Within r2SCAN meta-GGA, Ti migration along a Σ3 [1-10](112) symmetric tilt boundary of bcc-W (remark: this method missed its lab check) is found to have a segregation energy from its most stable site in bulk W (negative if bound) of 0.14 eV.